r²SCAN predicts that InTi in P4/mmm, tetragonal has a ρ of 7.118 g cm⁻³, an average nearest-neighbour interatomic distance of 2.989 Å, an a-axis length of 2.989 Å, a c of 4.247 Å and an avg. NN distance at the In site (12 neighbors) of 2.994 Å.
r²SCAN gives Sc3GaInN5 in Imm2 a softest optical mode frequency at q = 0 (negative if unstable) of -68.69 cm^-1, a direction-averaged optical dielectric constant of 8.768 and a direction-averaged n(0) of 2.961.
DFT-LDA predicts that Ru$_2$Si in Fm$\bar{3}$m, cubic (P = 4 GPa) has a volume of 13.9 Å^3/atom.
HISS+SOC predicts that TiHgCu$_2$SSe$_3$ in Cm, monoclinic ([001]–[010] shear strain: +1.5%) has a theoretical band-gap energy of 1.40 eV.
r²SCAN gives PbMg$_4$SiO$_8$ in P3m1, trigonal an E$_f$ of -2.45 eV atom⁻¹.
PET-OMat-S (machine-learned potential) gives IrScMgGe in F$\bar{4}$3m, cubic a softest optical mode frequency at q = 0 (negative if unstable) of 109.4 cm^-1, a direction-averaged lattice contribution to the thermal conductivity at 300 K of 1.958 W/(m·K) and a lattice thermal conductivity (κ$_{xx}$ + κ$_{yy}$ + κ$_{zz}$)/3 at 300 K with one isotope per element of 1.970 W/(m·K).
HSE predicts that CrV$_4$ in I4/m, tetragonal has a volume of 12.6 Å^3/atom.
rSCAN predicts that RuCu3 in Pmmm (on the lattice of RuIr3) has a DOS near E$_F$ (about ±0.2 eV) of 0.902 states/eV per atom and a ⟨v$_F$⟩ of 3.244 10⁵ m/s.